Calculated properties

formula; space group; functional; ΔEf [eV/atom]
tungsten silicide W2Si; I4/mcm; r2SCAN; -0.14
strontium titanium oxide SrTi3O4; P-3m1; r2SCAN+U; -2.52